Calculated properties

PBEsol+DMFT predicts that CrMoCN (space group P-3m1, trigonal) has a largest lasting moment of a d shell in the paramagnet of 0.098 μB and a largest instantaneous moment of a d shell of 1.874 μB.
PBEsol+DMFT predicts that Fe5Sb2As2 (space group Imm2, orthorhombic) has a largest lasting moment of a d shell in the paramagnet of 2.112 μB and a largest instantaneous moment of a d shell of 2.501 μB.
PBEsol+DMFT gives the (10-10) surface plane of Ti2TaZn6 (space group P6/mmm, hexagonal) (6.3-Å-thick slab) a largest lasting moment of a d shell in the paramagnet of 0.638 μB, a largest instantaneous moment of a d shell of 1.837 μB and a mass enhancement of the quasiparticles of 1.385.
PBEsol+DMFT gives the (11-20) surface plane of WRuB4 (space group P-6m2, hexagonal) (5.8-Å-thick slab) a largest lasting moment of a d shell in the paramagnet of 0.080 μB, a largest instantaneous moment of a d shell of 1.538 μB and a mass enhancement of the quasiparticles of 1.050.
PBEsol+DMFT gives a sheet of PdF4 (space group Cmce, orthorhombic) (1 layer thick) a largest lasting moment of a d shell in the paramagnet of 0.042 μB and a largest instantaneous moment of a d shell of 1.029 μB.
PBEsol+DMFT gives the (010) surface plane of Mn2HfWO8 (space group Cmmm, orthorhombic) (7.0-Å-thick slab) (remark: not the ground state) a largest lasting moment of a d shell in the paramagnet of 3.913 μB and a largest instantaneous moment of a d shell of 3.988 μB.
PBEsol+DMFT gives PdSnF6 (space group R-3, rhombohedral) a largest lasting moment of a d shell in the paramagnet of 1.848 μB and a largest instantaneous moment of a d shell of 1.887 μB.
PBEsol+DMFT predicts that a substitutional Mn impurity at the Fe site (MnFe) in FePdNi2N (space group P4/mmm, tetragonal) (substituted fraction x = 1/6) has a largest lasting moment of a d shell in the paramagnet of 3.528 μB and a largest instantaneous moment of a d shell of 3.696 μB.
PBEsol+DMFT predicts that a neutral Ti vacancy in TiCu3Al2 (space group P63/mmc) (48-atom cell) has a largest lasting moment of a d shell in the paramagnet of 0.313 μB and a largest instantaneous moment of a d shell of 1.701 μB.
PBEsol+DMFT gives Ti4MnIr (space group P4/mmm, tetragonal) a largest lasting moment of a d shell in the paramagnet of 0.710 μB and a largest instantaneous moment of a d shell of 2.031 μB.
PBEsol+DMFT gives Zr substituting for Co in Co2FeSi (space group Fm-3m) (1 in 16) a largest lasting moment of a d shell in the paramagnet of 2.489 μB and a largest instantaneous moment of a d shell of 2.702 μB.
PBEsol+DMFT predicts that Ca2CoTeO6 (space group P21/c) has a largest lasting moment of a d shell in the paramagnet of 2.845 μB and a largest instantaneous moment of a d shell of 2.875 μB.
PBEsol+DMFT predicts that a neutral Si-on-Mo antisite defect (SiMo) in MoSi2C3 (space group P63mc, hexagonal) (calculated in a cell of 48 atoms) has a largest lasting moment of a d shell in the paramagnet of 0.249 μB and a largest instantaneous moment of a d shell of 1.752 μB.
PBEsol+DMFT gives the (110) surface plane of Co2NiCu2 (space group I4mm, tetragonal) (3.5-Å-thick slab) a largest lasting moment of a d shell in the paramagnet of 1.584 μB, a largest instantaneous moment of a d shell of 1.830 μB and a mass enhancement of the quasiparticles of 4.772.
PBEsol+DMFT gives Mn2Co3Ni3 (space group P4mm, tetragonal) a largest lasting moment of a d shell in the paramagnet of 3.336 μB and a largest instantaneous moment of a d shell of 3.546 μB.
PBEsol+DMFT predicts that AgMnTiS4 (space group Imma, orthorhombic) has a largest lasting moment of a d shell in the paramagnet of 3.399 μB and a largest instantaneous moment of a d shell of 3.605 μB.
PBEsol+DMFT predicts that a substitutional N impurity at the O site (NO) (site 1 of 2) in KSrNb2O6 (space group Cmmm, orthorhombic) (substituted fraction x = 1/18) has a largest lasting moment of a d shell in the paramagnet of 0.109 μB and a largest instantaneous moment of a d shell of 1.439 μB.
PBEsol+DMFT gives the (110) surface plane of Co2PtAl3 (space group P4/mmm, tetragonal) (7.9-Å-thick slab) a largest lasting moment of a d shell in the paramagnet of 0.584 μB, a largest instantaneous moment of a d shell of 1.441 μB and a mass enhancement of the quasiparticles of 1.778.
PBEsol+DMFT gives the (11-20) surface plane of MgCuS2 (space group P3m1, trigonal) (7.6-Å-thick slab) a largest lasting moment of a d shell in the paramagnet of 0.049 μB, a largest instantaneous moment of a d shell of 0.534 μB and a mass enhancement of the quasiparticles of 1.042.
PBEsol+DMFT gives a substitutional Ga impurity at the In site (GaIn) in Pd6InSb (space group P-6m2, hexagonal) (substituted fraction x = 1/6) a largest lasting moment of a d shell in the paramagnet of 0.023 μB and a largest instantaneous moment of a d shell of 0.689 μB.
PBEsol+DMFT gives V6Hg2N (space group P4/mmm, tetragonal) a largest lasting moment of a d shell in the paramagnet of 0.556 μB, a largest instantaneous moment of a d shell of 2.037 μB and a mass enhancement of the quasiparticles of 1.629.
PBEsol+DMFT gives FeIr3 (space group Pm-3m, cubic) a largest lasting moment of a d shell in the paramagnet of 0.774 μB and a largest instantaneous moment of a d shell of 2.010 μB.
PBEsol+DMFT predicts that a substitutional Zn impurity at the Mn site (ZnMn) (next to 1 Fe, 8 Ni and 3 Pt) in Mn3FePt2Ni6 (space group Pmm2, orthorhombic) (substituted fraction x = 1/6) has a largest lasting moment of a d shell in the paramagnet of 3.546 μB and a largest instantaneous moment of a d shell of 3.711 μB.
PBEsol+DMFT gives MnFe4Ni5 (space group P4/m, tetragonal) a largest lasting moment of a d shell in the paramagnet of 3.016 μB and a largest instantaneous moment of a d shell of 3.319 μB.
PBEsol+DMFT predicts that ordered MgZr0.5Ti0.5 (space group P4mm, tetragonal) has a largest lasting moment of a d shell in the paramagnet of 0.199 μB, a largest instantaneous moment of a d shell of 1.708 μB and a mass enhancement of the quasiparticles of 1.144.
PBEsol+DMFT gives Co substituting for Cu in BaCuSn (space group P-6m2) (1 in 8) a largest lasting moment of a d shell in the paramagnet of 1.227 μB and a largest instantaneous moment of a d shell of 1.657 μB.
PBEsol+DMFT gives a sheet of TiCr3Te8 (space group R-3m) (1 layer) a largest lasting moment of a d shell in the paramagnet of 3.121 μB and a largest instantaneous moment of a d shell of 3.386 μB.
PBEsol+DMFT predicts that Mn2FeSi (space group I4/mmm, tetragonal) has a largest lasting moment of a d shell in the paramagnet of 2.948 μB and a largest instantaneous moment of a d shell of 3.244 μB.
PBEsol+DMFT predicts that a substitutional Pb impurity at the Ni site (PbNi) in NiO (space group R-3m, rhombohedral) (substituted fraction x = 1/14) has a largest lasting moment of a d shell in the paramagnet of 1.886 μB and a largest instantaneous moment of a d shell of 1.914 μB.
PBEsol+DMFT gives a neutral Co-on-Fe antisite defect (CoFe) in FeCo3Pt4 (space group I4/mmm, tetragonal) (calculated in a cell of 32 atoms) a largest lasting moment of a d shell in the paramagnet of 2.756 μB and a largest instantaneous moment of a d shell of 2.933 μB.
PBEsol+DMFT predicts that Mg substituting for Y in perovskite YTiO3 (space group Pnma) (1 in 8) has a largest lasting moment of a d shell in the paramagnet of 0.740 μB and a largest instantaneous moment of a d shell of 1.318 μB.
PBEsol+DMFT gives YRh4NiGa2 (space group P4/mmm, tetragonal) a largest lasting moment of a d shell in the paramagnet of 0.648 μB and a largest instantaneous moment of a d shell of 1.190 μB.